{"compound": "Pt₃NbTa", "space_group": "Cmcm", "method": "HSE12s", "remark": "doubtful", "average DOS within approximately ±0.2 eV of the Fermi level [states/eV per atom]": 0.460}
{"compound": "BiCu₃Te₄", "space_group": "C2/m", "method": "TM", "average DOS within approximately ±0.2 eV of the Fermi level [states/eV per atom]": 0.405}